With HSE06, we obtain for Ni$_{Al}$ in CuAu-ordered Ga$_{0.5}$Al$_{0.5}$As (P$\bar{4}$m2, no. 115) (ordered alloy, chemical potentials referenced to the elemental phases) (remark: a hybrid suits this metal reservoir poorly; not checked against measurements) a defect formation enthalpy with the Fermi energy at midgap of 1.48 eV, a favoured charge state with the Fermi energy at the middle of the band gap of -1 e, a formation energy at the VBM for charge state 0 of 2.03 eV, a formation energy at the VBM for charge state -1 of 2.40 eV and a formation energy at the VBM for charge state -2 of 3.98 eV.
Calculations on Pd$_{Al}$ in tetragonal ordered In$_{0.5}$Al$_{0.5}$P (P$\bar{4}$m2, no. 115) (atoms exchanged with reservoirs of the pure elements) with r²SCAN with HSE06 band edges (remark: not checked against measurements) yield a defect formation enthalpy with the Fermi energy at midgap of 2.28 eV and a favoured charge state with the Fermi energy at the middle of the band gap of -1 e.
With r²SCAN with HSE06 band edges, we obtain for Ce$_{Ga}$ in cubic ordered Ga$_{0.75}$Al$_{0.25}$P (P$\bar{4}$3m, no. 215) (ordered alloy, chemical potentials referenced to the elemental phases) (remark: not checked against measurements) a defect formation enthalpy with the Fermi energy at midgap of 0.52 eV and a favoured charge state with the Fermi energy at the middle of the band gap of 0.00 e.
Calculations on Sn$_{Se}$ in rock-salt lead monoselenide (Fm$\bar{3}$m, no. 225) (atoms exchanged with reservoirs of the pure elements) with HSE06 (remark: a lower state may be missing; not checked against measurements) yield a defect formation enthalpy with the Fermi energy at midgap of 3.00 eV, a favoured charge state with the Fermi energy at the middle of the band gap of -2 e and a formation energy at the VBM for charge state -2 of 3.72 eV.
Calculations on interstitial Fe in Pb2ZrTiO6 (R3m) (with the pure elements as reservoirs) with r²SCAN with HSE06 band edges (remark: a lower state may be missing; not checked against measurements) yield a defect formation enthalpy with the Fermi energy at midgap of 0.88 eV and a favoured charge state with the Fermi energy at the middle of the band gap of 3 e.
With HSE06, we obtain for Sn$_{Zn}$ in sphalerite (zinc monosulfide) (atoms exchanged with reservoirs of the pure elements) (remark: not checked against measurements) a defect formation enthalpy with the Fermi energy at midgap of 2.81 eV, a favoured charge state with the Fermi energy at the middle of the band gap of 1 e, a formation energy at the VBM for charge state +2 of -0.50 eV, a formation energy at the VBM for charge state +1 of 1.12 eV and a formation energy at the VBM for charge state 0 of 2.97 eV.
With HSE06, we obtain for Re$_{Bi}$ in rhombohedral dibismuth tritelluride (atoms exchanged with reservoirs of the pure elements) (remark: a hybrid suits this metal reservoir poorly; not checked against measurements) a defect formation enthalpy with the Fermi energy at midgap of 1.84 eV, a favoured charge state with the Fermi energy at the middle of the band gap of 1 e, a formation energy at the VBM for charge state +1 of 1.41 eV and a formation energy at the VBM for charge state 0 of 2.10 eV.
With rev-vdW-DF2 with HSE06 band edges, we obtain for Ti$_{i}$ in zinc-blende cadmium(II) telluride (atoms exchanged with reservoirs of the pure elements) (remark: a lower state may be missing; not checked against measurements) a defect formation enthalpy with the Fermi energy at midgap of 1.25 eV and a favoured charge state with the Fermi energy at the middle of the band gap of 2 e.
Calculations on I on As's site in cubic BAs (F-43m) (with the pure elements as reservoirs) with HSE06 (remark: not checked against measurements) yield a defect formation enthalpy with the Fermi energy at midgap of 5.73 eV, a favoured charge state with the Fermi energy at the middle of the band gap of 2 e, a formation energy at the VBM for charge state +2 of 3.90 eV, a formation energy at the VBM for charge state +1 of 4.87 eV and a formation energy at the VBM for charge state 0 of 6.36 eV.
Calculations on Au$_{Al}$ in cubic ordered AlSb$_{0.75}$As$_{0.25}$ (P$\bar{4}$3m, no. 215) (ordered alloy, chemical potentials referenced to the elemental phases) with r²SCAN+rVV10 with HSE06 band edges (remark: not checked against measurements) yield a defect formation enthalpy with the Fermi energy at midgap of 1.92 eV and a favoured charge state with the Fermi energy at the middle of the band gap of -1 e.
Calculations on a K substitutional on Ti in rhombohedral BaTiO3 (R3m) (with the pure elements as reservoirs) with rev-vdW-DF2 with HSE06 band edges (remark: not checked against measurements) yield a defect formation enthalpy with the Fermi energy at midgap of 8.55 eV and a favoured charge state with the Fermi energy at the middle of the band gap of -3 e.
Calculations on Te on Se's site in zinc-blende ZnSe (F-43m) (with the pure elements as reservoirs) with HSE06 (remark: not checked against measurements) yield a defect formation enthalpy with the Fermi energy at midgap of 0.77 eV, a favoured charge state with the Fermi energy at the middle of the band gap of 0.00 e and a formation energy at the VBM for charge state 0 of 0.77 eV.